Computed values

rev-vdW-DF2 run on Al(CH3)2 adsorbed on Ru(0001) (remark: this method missed its lab check; some starts fell apart, so it may be short-lived) finished: energy of formation from Al(s), CH4(g) and H2(g) = -0.47 eV
r²SCAN with HSE06 band edges run on 3C-SiC in F-43m, Rh on Si's site (remark: a further charge may be stable) finished: highest thermodynamically stable charge state = 1 e, q_min (lowest stable charge state) = 0.00 e
r²SCAN+rVV10 run on bare α-quartz SiO2(0001), closed by siloxane bridges, etch step (*O)4Si + HF(g) + H2O(g) → (*O)3SiF + *OH + H2O(g) (HF breaking the Si-O back bond, with H2O as the proton's relay), 1.44 nm² cell (remark: not checked against measurements) finished: co-adsorption energy of the two reactant molecules (negative if bound) = -0.85 eV, rxn energy (sep. reactants → sep. products, best site found) = -1.14 eV
HSE06 run on Si2CN4 in No. 41, Mg dopant on a Si site (MgSi) (remark: the host's gap may be too narrow) finished: charge-state transition level (2+/4+) referenced to the VBM = 0.55 eV, charge-state transition level (2+/4+) under the CBM = 5.26 eV, charge-state transition level (2-/-) referenced to the VBM = 1.55 eV, charge-state transition level (2-/-) under the CBM = 4.27 eV
r²SCAN-D4//ωB97X-D3(BJ) run on gas-phase reaction Hf(CH3O)3Cp + SiH3NHSiH3 → Hf(N(SiH3)2)(CH3O)3 + CpH, second reactant: a molecular model of an imide bridge; surface modeled: silicon nitride (remark: not checked against measurements) finished: ΔH_r(T = 298 K) = 46.1 kJ mol⁻¹
B3LYP-D4/C-PCM with 12 explicit outer waters run on [Hf(O2)(OH)4(H2O)]²⁻ anion in water, pentagonal bipyramidal, singlet, ligand bound by 2 O; ligand, in any protonation state: peroxide finished: ⟨r(Hf–O_lig)⟩ = 2.106 Å, d_avg(Hf–OH) = 2.144 Å, mean bond length ⟨Hf–O_w⟩ = 2.338 Å, hydrogen-bond number N_HB (donor: solute, acceptor: outer waters) = 5, number of hydrogen bonds accepted from outer-sphere water molecules = 11
HSE06 ΔSCF run on a-SiO2 on a-InGaZnO4, O atom (bonded to 1 Si at 1.67 Å and 2 In at 2.09 to 2.19 Å; 2.9 Å from the defect's centre; 1.2 Å into the amorphous InGaZnO4 from the interface) at an O vacancy with added F (charge +1; 1.3 Å into the amorphous InGaZnO4 from the interface) in a stack (remark: atoms' shifts narrowly missed their lab check; one small model of the interface; includes a wider rearrangement of the stack) finished: O 1s BE shift vs. the same atom without the defect = 0.92 eV
r2SCAN run on amorphous In2O3, In atom (neighbours O at 2.07, 2.07, 2.15, 2.15 and 2.29 Å; nearest metal In at 3.24 Å; 2.43 Å from the defect) at an O vacancy (charge +2; the missing O was bonded to 3 In; nearest metals In at 2.4 Å, In at 2.6 Å, In at 2.8 Å, In at 3.8 Å and In at 3.9 Å) (remark: not checked against measurements; a learned potential made the glass; without the cell's charged background, about 0.2 eV higher per unit of positive charge; with the core hole its sign may differ) finished: initial-state In 1s core-level shift (CLS) from the mean In binding energy in the defect-free film = 0.31 eV, In 1s binding energy shift without final-state effects, relative to the same atom in the absence of the defect = 0.60 eV
rev-vdW-DF2 run on boron replacing one host atom in the outermost plane of the copper (110) surface (remark: this method missed its lab check on pure metals) finished: substitutional incorporation energy (B source: gaseous BH3 minus 3/2 H2, Cu sink: crystalline Cu) = -0.01 eV
optB88-vdW//PBE0-D3(BJ) run on the gas-phase reaction AlH2(EtCp) → AlH + EtCpH, EtCpH: 1-ethylcyclopentadiene (remark: not checked against measurements) finished: ΔH_r(T = 298 K) = 189.9 kJ mol⁻¹
HSE06 on r²SCAN geometries run on amorphous phase of In-Ga-Zn-O with 1:4:1 cation stoichiometry, O atom (bonded to 3 Ga; 3.53 Å from the defect) at an O vacancy holding one H (charge -1; as H on metal; the missing O was bonded to 1 In and 2 Ga; nearest metals Ga at 1.4 Å, In at 1.9 Å, Ga at 2.1 Å, In at 3.4 Å and Ga at 3.5 Å) (remark: such values missed their lab check; a learned potential made the glass; metals trap two of the electrons, and in HSE06 such forms are almost never as stable as charge +1) finished: ¹⁷O NMR quadrupolar coupling parameter C_Q = 5.22 MHz
transition-state theory on r²SCAN+rVV10 run on hydroxylated (-111) surface of monoclinic ZrO2, with 4.5 bridging OH groups per nm², H2 adsorbed on a full inhibitor layer of acetylacetone (enol) (bound by Hacac + OH* → C5H7O2* + H2O; 3.0 per nm²), 1.33 nm² cell, gas at 10 Pa (remark: this method missed its lab check on layers' densities and losses) finished: lg θ_eq for molecular adsorption at 250 °C, with no reactions considered = -8.7
HSE06 run on 2H-MoS2 in No. 194, interstitial W (W_{i}) finished: r_min(W–S), charge state q = +3 = 2.44 Å, r_min(W–S), charge state q = +2 = 2.43 Å, r_min(W–S), charge state q = +1 = 2.41 Å, r_min(W–S), charge state q = 0 = 2.25 Å, r_min(W–S), charge state q = -1 = 2.21 Å, r_min(W–S), charge state q = -2 = 2.20 Å
PBEsol on HSE06 geometries run on alpha-Al2O3 in No. 167, interstitial Fe (Fe_{i}), charge -1, spin 1/2, about C1 symmetry, nucleus: Al with 4 O at 1.79 to 2.04 Å and 1 Fe at 2.16 Å, 2.16 Å from the atom with the most spin (remark: this charge is never the stable one) finished: aluminum-27 nuclear quadrupole coupling eQV_zz/h = -14.3 MHz, net spin within the atom's Voronoi cell = -0.035 electrons
LDA run on P42/nmc tetragonal HfO2 containing 3.12% lanthanum and 3.12% niobium on the metal sites, stress-free, one quasi-random Hf30LaNbO64 cell (remark: not checked against measurements; the tetragonal cell is distorted, and is tetragonal only on average) finished: average high-frequency dielectric constant ε_∞ = 5.19
r²SCAN + T-matrix and Boltzmann transport run on GaP, Sb dopant on a P site (SbP), neutral (remark: this method missed its lab check) finished: k_L (300 K, defect conc. 1e17 cm⁻³) = 103 W/mK, lattice thermal conductivity (LTC) with 1 × 10^18 defects/cm^3 at T = 300 K = 98.2 W/mK, phonon contribution to the thermal conductivity at 300 K with 1 × 10¹⁹ defects per cm³ = 75.0 W/mK, k_ph (300 K, defect conc. 1e20 cm⁻³) = 41.6 W/mK, κ_L at 300 K with 1 × 10²¹ defects/cm³ = 18.5 W/mK
CCSD(T)//PBE0-D3(BJ) run on gas-phase reaction TaF5(NMe3) → TaF5 + NMe3 (remark: not checked against measurements) finished: BDE at 298 K = 147.6 kJ mol⁻¹
ωB97M-V//ωB97X-D3(BJ) run on breakup of free GeH3(SiH3)⁺ into the SiH3⁺ fragment ion and its neutral partner GeH3 (remark: not checked against measurements) finished: ΔE_diss(0 K) = 1.66 eV
LAK on r²SCAN geometries run on low-density amorphous InGaZnO4 (5.24 g/cm³), Zn atom (bonded to 4 O; 3.16 Å from the defect) at an O vacancy (charge 0; the missing O was bonded to 1 Ga and 2 Zn; nearest metals Ga at 1.4 Å, Zn at 1.6 Å, Zn at 2.4 Å, Zn at 3.2 Å and In at 3.5 Å) (remark: such values missed their lab check; a learned potential made the glass) finished: zinc-67 quadrupolar coupling C_Q = 38.9 MHz
PBE0-D3(BJ)//ωB97X-D3(BJ) run on gas-phase dissociative electron attachment e⁻ + Hf(MeCp)(NMe2)3 → Hf(MeCp)(NMe2)2 + NMe2⁻ (remark: not checked against measurements) finished: thermochemical reaction threshold ΔE(0 K) = 3.34 eV
HSE06-D3(BJ)//r²SCAN+rVV10 run on a-HfO2 surface, OH coverage 6.7 nm⁻², reaction O-H* + ZrCp(NMe2)3 → O-Zr(C5H5)(NMe2)2* + HNMe2 (first ligand exchange), 1.19 nm² cell (remark: not checked against measurements; one patch of a glass that a learned potential made; other bonds change too) finished: overall reaction energy, from separated reactants to separated products = -1.66 eV, reaction energy to the adsorbed product state, referenced to the separated reactants, before desorption = -2.11 eV, E_des of the gaseous product = 0.45 eV
harmonic transition-state theory on rev-vdW-DF2 run on reaction Al(CH3)3I* + ScI2* → Al(CH3)2I* + Sc(CH3)I2* on the Al/Sc-terminated Al3Sc(111) surface (remark: this method missed its lab check on barriers; an adsorbate has partly split; the saddle is only one stage's, and another may be higher; DFT didn't follow the whole path) finished: log10 k_fwd (s⁻¹ per site, unit coverages) at 200 °C = 10.2, log10 k_fwd (s⁻¹ per site, unit coverages) at 300 °C = 10.7, log10 k_fwd (s⁻¹ per site, unit coverages) at 400 °C = 11.0
HSE06-D3(BJ)//r²SCAN+rVV10 run on clean GaAs(001)-β2(2×4), reaction Zn(CH3)2(g) → ZnCH3* + CH3* (dissociative adsorption) at the two atoms of one dimer (bare As and bare As), the dimer is a top one, 2.55 nm² cell (remark: not checked against measurements) finished: adsorption energy before reaction (negative if bound) = -0.57 eV, energy change on going from the separated reactants to the product = -0.91 eV
optB88-vdW//rev-vdW-DF2 run on CH3CH(CH2)OH* on Co(0001) (remark: the same calculation in rev-vdW-DF2 missed its lab check) finished: formation energy taking CH4(g), H2O(g) and H2(g) as reference states = 2.07 eV
LC-ωPBE-D3(BJ)/SMD//B3LYP-D4 run on the aqueous cleavage of the Sn-O bond of Sn(OH)2F-OSn(OH)3 (a cluster model of SnO2) by HF with H3O⁺, 3 further explicit waters, etchant at 1 mol/L, its parts already together, a path on which the metal first binds the new group (remark: this method missed its lab check; in ωB97M-V/SMD it lies below a neighboring minimum, so is no barrier from that side; includes the metal's uptake of water; the metal may hold too few waters; forms with a further bridge, which can be much lower, were left out) finished: ΔG(separated reactants → TS2) at 25 °C with 2 H transfers in TS2 = -100.3 kJ mol⁻¹
r²SCAN+rVV10 run on amorphous WO3 with 4.1 OH/nm² (model of the native oxide on W), reaction C2H5O* → C2H4 + O* + H* at a full inhibitor layer of ethanol (bound by EtOH + OH* → C2H5O* + H2O; 3.4 per nm²), 1.46 nm² cell (remark: this method missed its lab check on layers' densities and losses; a lower path may exist; may be too low, as electrons probably enter the slab's coarsely sampled conduction band; one patch of a glass that a learned potential made) finished: reaction barrier = 1.81 eV
rev-vdW-DF2//r²SCAN+rVV10 run on bulk MgCl2 in R-3m, etch reaction MgCl2(s) + 2 NH3(g) → MgCl2(NH3)2(g) (remark: only r2SCAN+rVV10 has a lab check's verdict) finished: net reaction energy per atom removed = 0.20 eV
HISS run on a Si dangling bond (backed by three O) with added H near the interface of nitrided SiO2 on Si0.75Ge0.25(110) strained to Si, 6.1 Å into the amorphous SiO2 from interface 1 (remark: one site in one model; a lower structure may be missing; the same calculation in HSE06 missed its lab check) finished: passivation reaction energy relative to H2 molecules, with the Fermi level at Si0.75Ge0.25 midgap (negative if exothermic) = -2.02 eV
LAK + Boltzmann transport run on bcc Mo(100) with a single S adatom per supercell, 159 Å² surface cell (remark: the same calculation in r2SCAN missed its lab check; the bare face reconstructs in this cell) finished: diffusivity of surface scattering, 1 - p (0 if perfectly specular) = 0.721, resistivity size-effect coefficient per surface, Δρ × t, thick-film limit = 9.70 μΩ cm nm, σ_d (diffuse scattering, per defect) = 14.0 Å², surface-defect resistivity increase times thickness, referred to the clean surface, per 1 nm⁻² of defects = 1.88 μΩ cm nm
RPBE on r²SCAN+rVV10 geometries run on one Au atom on a suspended graphene membrane with two adjacent carbon atoms missing (remark: the same calculation in r2SCAN+rVV10 missed its lab check) finished: adsorption energy at the most stable site, relative to the isolated atom (positive = bound) = 2.97 eV, energy at the top of the pass-through barrier, relative to the atom far from the sheet = -2.97 eV, energy at the most stable site relative to an adatom on the pristine sheet = -3.18 eV, E_TS for penetration vs. adatom on the pristine sheet = -3.18 eV
r²SCAN + transition-state theory with r²SCAN vibrations run on YAl3 in No. 194, 0.2 at.% excess Al (remark: this method missed its lab check on diffusion in compounds; a lower path may exist) finished: activation energy for net-transport (non-tracer) diffusion of Al along the c axis at 300 °C = 2.94 eV, base-10 logarithm of the net-transport diffusion coefficient of aluminum along [001], as distinct from its tracer value, in cm²/s at 100 °C = -39.6, base-10 logarithm of the net-transport diffusion coefficient of aluminum along [001], as distinct from its tracer value, in cm²/s at 300 °C = -25.8, base-10 logarithm of the net-transport diffusion coefficient of aluminum along [001], as distinct from its tracer value, in cm²/s at 400 °C = -21.9, c-axis diffusion prefactor D_0 for net mass transport of Al (non-tracer) = 1 cm²/s, activation volume ΔV* of the net-transport diffusion coefficient of Al along c (not the tracer coefficient) = 0.94 atomic volumes
PBEsol on rescaled r²SCAN geometries run on Al in No. 225, suspended 0.46 nm diameter [110]-oriented nanowire, 3 atoms per repeat, 300 K, current along the wire (remark: not checked against measurements) finished: ballistic conductance = 4.98 G₀, ballistic conductance per unit cross-sectional area = 2.26 ×10¹⁵ S/m², ballistic conductance per area normalized to the bulk value = 1.55, ratio of electrical conductivity to that of the bulk for a common constant relaxation time = 0.931